DFT results

We ran r2SCAN+rVV10 on anatase TiO2 with 4 Mg for Ti and 8 Sb for Ti in 12 formula units (lowest arrangement found, stress-free, space group Cm) (remark: not checked against measurements) and found that its average length of the bonds to antimony is 1.984 Å, its effective coordination number (ECoN) of Sb is 5.9, its average length of the bonds to magnesium is 2.053 Å and its effective coordination number (ECoN) of Mg is 5.9.